Computed values

crystal & space group & case & method & remark & result & experiment \\
\hline
As4 Ga3 In1 & P3m1, No. 156 & - & HSE12 & - & calculated min. direct gap 1.067 eV & In0.25Ga0.75As (alloy, F-43m): band gap 1.18 eV (film, strained on GaAs, optical measurement) \\
S2 Te1 Zn3 & I$\bar{4}$m2, No. 119 & +2.4% biaxial strain in the (001) plane & LDA & - & calculated min. direct gap 1.249 eV & - \\
Ag1 O4 Re1 & I$\bar{4}$, No. 82 & - & DD-r²SCANH & - & calculated min. direct gap 6.210 eV & - \\
Fr2KBiH2F4 & I4/mmm & - & HSE06 & - & calculated min. direct gap 3.416 eV & - \\
Ag1 Bi1 S2 & P$\bar{4}$m2, No. 115 & - & CAM-B3LYP & doubtful & calculated min. direct gap 3.160 eV & - \\
As4 Ge1 Mg2 Sn1 & I$\bar{4}$, No. 82 & - & r2SCAN & - & calculated min. direct gap 1.105 eV & - \\
In3BP3As & Cm & - & HSE06 & - & calculated min. direct gap 0.710 eV & - \\
As1 Li2 O8 P1 Sr2 & Amm2, No. 38 & - & r2SCAN & - & calculated min. direct gap 4.466 eV & - \\
Al1 As4 In3 & Pmm2, No. 25 & - & HSE06 & - & calculated min. direct gap 0.906 eV & - \\
As1 Be1 K1 & P$\bar{6}$m2, No. 187 & on the lattice of KBeP & QSGW & - & calculated min. direct gap 2.171 eV & - \\
Na6 S2 Se1 & I4/mmm, No. 139 & - & HSE06 & - & calculated min. direct gap 3.292 eV & - \\
Li1 S1 Sc1 Te1 & Cc, No. 9 & - & r²SCAN0 & - & calculated min. direct gap 3.707 eV & - \\
Ag1 Al2 Li1 Se4 & I$\bar{4}$2m, No. 121 & +5.4% shear strain between [110] and [001] & PBEsol & - & calculated min. direct gap 1.516 eV & - \\
Al2 As1 In2 P3 & R3m, No. 160 & on the lattice of In2Ga2P3As & HSE06 & - & calculated min. direct gap 1.650 eV & - \\
O1 Zn1 & P3m1, No. 156 & +2.4% biaxial strain in the (0001) plane & HSE06 & - & calculated min. direct gap 2.346 eV; E$_{strain}$ 10.61 meV/atom; direction-averaged in-plane stress σ$_{ip}$ (positive for tension) 5.839 GPa & unstrained O1 Zn1 (P63mc): band gap 3.2 eV (300 K) \\
Hg1 In4 S1 Sb4 & R3m, No. 160 & +2% uniaxial strain along [1-100], other dimensions held & HSE06 & - & calculated min. direct gap 0.151 eV; E$_{strain}$ 2.234 meV/atom; uniaxial tensile stress (negative in compression) 1.060 GPa & - \\
S1 Se1 Ti1 & Pnma, No. 62 & on the lattice of ZrSSe & GW (G0W0@r²SCAN) & - & calculated min. direct gap 1.302 eV & - \\
Sr2AuBiO6 & C2/m & -0.8% biaxial strain in the (010) plane & HSE06 & - & calculated min. direct gap 3.081 eV & - \\
O6 Pt1 Sr1 Te1 & P312, No. 149 & - & HSE06 & - & calculated min. direct gap 4.119 eV & - \\
Cl2 H1 K3 & P$\bar{3}$m1, No. 164 & - & PBEsol+D3(BJ) & - & calculated min. direct gap 4.071 eV & - \\
O7 Si2 Sr1 Zr1 & Cmcm, No. 63 & - & PBEsol & - & calculated min. direct gap 4.812 eV & - \\
SrBaNBr & R-3m & - & PBEsol & - & calculated min. direct gap 1.379 eV & - \\
C1 Cd1 N2 & I$\bar{4}$2d, No. 122 & +1.5% biaxial strain in the (100) plane, other dimensions held & HISS & - & calculated min. direct gap 4.721 eV; E$_{strain}$ 4.203 meV/atom; direction-averaged in-plane stress σ$_{ip}$ (positive for tension) 2.601 GPa & - \\
BaCaHgF6 & Imm2 & - & TM & - & calculated min. direct gap 3.148 eV & - \\